Q: What does HSE06 give for TlMoO2(PO4) [Fddd, orthorhombic]?
A: The computed minimum direct energy gap is 3.91 eV, the computed Eg^SOC is 3.82 eV and the computed SOC-corrected minimum direct gap is 3.89 eV.